Compound & Space group & Case & Functional & Calculated band gap [eV] \\
\hline
Au2Ga5 & - & (001)-oriented film, roughly 10 angstroms thick, using the ordered phase's crystallographic axes, outermost gold atoms replaced by mercury & HSE06 hybrid DFT & 0.00 \\
SrMgAl4 & P6/mmm, No. 191 & (10-10)-oriented surface, 12.0 Å thick layer & HSE06 hybrid DFT & 0.00 \\